Computed values

## GaNi₃SbZn₃ [Amm2, No. 38]
LAK results
density of states within about 0.2 eV of the Fermi level: 0.385 states/eV per atom

## Si₁₀VW₄ [I4/mmm, No. 139]
TPSS results
density of states within about 0.4 eV of the Fermi level: 0.209 states/eV per atom

## AgClINa [P4/mmm, No. 123]
r2SCAN+D3(BJ) results
volume: 25.9 Å³ per atom

## MnN₂Sn [P3m1, No. 156]
DFT-r2SCAN results
remark: doubtful: it includes the strain energy of another functional's geometry
formation energy: 0.04 eV per atom

## CdI2, sheet
MS2 results
calculated smallest direct gap: 3.049 eV

## Al₃As₂Ga₃P₄ [Pmm2, No. 25], +1% uniaxial strain along [010]
SevenNet-l3i5 (machine-learned potential) results
energy relative to the unstrained cell: 0.665 meV/atom
uniaxial stress, positive in tension: 0.980 GPa

## Ga₃Li [Pm-3m, No. 221], on the lattice of LiAl3
DFT (LDA) results
remark: without LO-TO splitting
highest zone-center phonon: 324 cm⁻¹

## AlInN₂ [P-6m2, No. 187]
PET-MAD-S 1.6 (machine-learned potential) results
remark: doubtful: it includes the strain energy of another functional's geometry
formation energy: -0.06 eV per atom

## AlP₂Sc [P3m1, No. 156]
DFT (LDA) results
bulk modulus: 76 GPa

## 2H-Si, +0.5% uniaxial strain along [1-100]
DFT (LDA) results
lowest optical phonon at the zone centre (negative if imaginary): 99.29 cm⁻¹

## C₂NbSi [P-3m1, No. 164]
DFT-PBE results
remark: doubtful: it includes the strain energy of another functional's geometry
formation energy: 0.13 eV per atom

## SiGeN2F2 [Cmmm], at 4.5 GPa
PBE+D3(BJ) results
volume: 9.8 Å³ per atom